First-principles data

formula; space group; theory; result
MnNi2Ir intermetallic; P4/mmm, No. 123; DFT-r2SCAN; "principal EFG component V_zz at the Mn site 1.36 ×10²¹ V/m²; magnitude of C_Q(Mn) 10.8 MHz; highest Mn NQR frequency 3.25 MHz"
ScAuIn intermetallic; P63/mmc, No. 194; DFT-r2SCAN; "principal EFG component V_zz at the Au site -6.31 ×10²¹ V/m²; EFG asymmetry parameter η at the Au site 0.00"
Ce2CrIrO2P2; P-4m2, No. 115; DFT-r2SCAN; "principal EFG component V_zz at the Ir site 10.4 ×10²¹ V/m²; EFG asymmetry parameter η at the Ir site 0.00"
Zr6Rh5Au intermetallic; Immm, No. 71; DFT-r2SCAN; "principal EFG component V_zz at the Au site -4.12 ×10²¹ V/m²; EFG asymmetry parameter η at the Au site 0.30; magnitude of C_Q(Au) 54.5 MHz; highest Au NQR frequency 27.7 MHz"
Y2Ir6B; Fm-3m; DFT-r2SCAN; "principal EFG component V_zz at the Ir site -9.67 ×10²¹ V/m²; EFG asymmetry parameter η at the Ir site 0.00; magnitude of C_Q(Ir) 191 MHz; highest Ir NQR frequency 95.4 MHz"
AsIrOY; P4/nmm, No. 129; DFT-r2SCAN; "principal EFG component V_zz at the Ir site 6.48 ×10²¹ V/m²; EFG asymmetry parameter η at the Ir site 0.00; magnitude of C_Q(Ir) 128 MHz; highest Ir NQR frequency 64.0 MHz"
Hf2Ir2Au intermetallic; P4/mbm, No. 127; DFT-r2SCAN; "principal EFG component V_zz at the Ir site 9.07 ×10²¹ V/m²; EFG asymmetry parameter η at the Ir site 0.37"
BaSr2Au intermetallic; R3m, No. 160; DFT-r2SCAN; "principal EFG component V_zz at the Au site 0.85 ×10²¹ V/m²; EFG asymmetry parameter η at the Au site 0.00"
SrLa2Pt intermetallic; R-3m, No. 166; DFT-r2SCAN; "principal EFG component V_zz at the Sr site -1.56 ×10²¹ V/m²; magnitude of C_Q(Sr) 11.5 MHz; highest Sr NQR frequency 1.92 MHz; principal EFG component V_zz at the La site 0.80 ×10²¹ V/m²"
CsEu2F7; C2/m; DFT-r2SCAN; "principal EFG component V_zz at the Cs site -8.10 ×10²¹ V/m²; EFG asymmetry parameter η at the Cs site 0.59; magnitude of C_Q(Cs) 0.672 MHz; highest Cs NQR frequency 0.139 MHz"
rubidium cerium gold sulfide (RbCeAuS3); Cmcm, No. 63; r2SCAN+rVV10; "principal EFG component V_zz at the Au site -16.8 ×10²¹ V/m²; EFG asymmetry parameter η at the Au site 0.18; magnitude of C_Q(Au) 223 MHz; highest Au NQR frequency 112 MHz"
Zr3Ir2PdZnGa2; Amm2; DFT-r2SCAN; "principal EFG component V_zz at the Ir site 39.6 ×10²¹ V/m²; EFG asymmetry parameter η at the Ir site 0.02; magnitude of C_Q(Ir) 782 MHz; highest Ir NQR frequency 391 MHz"
Zr2Pt intermetallic; Pnma, No. 62; DFT-r2SCAN; "principal EFG component V_zz at the Pt site 10.6 ×10²¹ V/m²; EFG asymmetry parameter η at the Pt site 0.40"
Y3AuGa3Ge2; P-62m; DFT-r2SCAN; "principal EFG component V_zz at the Au site -8.31 ×10²¹ V/m²; EFG asymmetry parameter η at the Au site 0.00; magnitude of C_Q(Au) 110 MHz; highest Au NQR frequency 55.0 MHz"
BBa2Pt6Sb; R-3m, No. 166; DFT-r2SCAN; "principal EFG component V_zz at the B site 0.31 ×10²¹ V/m²; magnitude of C_Q(B) 0.303 MHz; highest B NQR frequency 0.152 MHz"
TaNb2Au2 intermetallic; I4/mmm, No. 139; DFT-r2SCAN; "principal EFG component V_zz at the Au site -8.53 ×10²¹ V/m²; EFG asymmetry parameter η at the Au site 0.00; magnitude of C_Q(Au) 113 MHz; highest Au NQR frequency 56.4 MHz"
francium gallium germanide (FrGaGe); P-6m2, No. 187; DFT-r2SCAN; "principal EFG component V_zz at the Ge site 1.16 ×10²¹ V/m²; magnitude of C_Q(Ge) 5.51 MHz; highest Ge NQR frequency 0.918 MHz"
Mo2Pd3Pt4 intermetallic; C2/m, No. 12; DFT-r2SCAN; principal EFG component V_zz at the Mo site -2.96 ×10²¹ V/m²
Ba2IrNSe; P4/mmm, No. 123; r2SCAN+rVV10; "principal EFG component V_zz at the Ir site -61.2 ×10²¹ V/m²; EFG asymmetry parameter η at the Ir site 0.00"
Sr3Au2Ge2; C2/m; DFT-r2SCAN; "principal EFG component V_zz at the Au site 45.5 ×10²¹ V/m²; EFG asymmetry parameter η at the Au site 0.50; magnitude of C_Q(Au) 602 MHz; highest Au NQR frequency 313 MHz; EFG asymmetry parameter η at the Ge site 0.07"
V4Cr3Pt intermetallic; P4/mmm, No. 123; DFT-r2SCAN; "principal EFG component V_zz at the Pt site 5.09 ×10²¹ V/m²; EFG asymmetry parameter η at the Pt site 0.00"
potassium mercury palladium bromide (K2HgPdBr6); P21/c, No. 14; r2SCAN+rVV10; "principal EFG component V_zz at the Hg site -43.8 ×10²¹ V/m²; EFG asymmetry parameter η at the Hg site 0.19"
cobalt iridium niobium selenide (Co2IrNb4Se12); C2/m, No. 12; r2SCAN+rVV10; "principal EFG component V_zz at the Ir site 30.7 ×10²¹ V/m²; EFG asymmetry parameter η at the Ir site 0.53"
NiPdAu2Bi6 intermetallic; P21/c, No. 14; r2SCAN+rVV10; "principal EFG component V_zz at the Au site 6.52 ×10²¹ V/m²; EFG asymmetry parameter η at the Au site 0.43; magnitude of C_Q(Au) 86.2 MHz; highest Au NQR frequency 44.4 MHz"